Computed values

Crystal, Symmetry, Method, Average nearest-neighbor distance for gold atoms [Å], Average nearest-neighbor distance for palladium atoms [Å]
Ga2Au3Pd3Sr2, "C2/m, #12", r²SCAN, 2.527, 2.504